Simulation summary

Formula; Symmetry; Theory; Remark; Highest phonon wavenumber at q = 0 (without LO–TO splitting) [cm^-1]
rhombohedral LuCaSe2; R-3m, rhombohedral; SevenNet-l3i5 (machine-learned potential); without LO-TO splitting; 196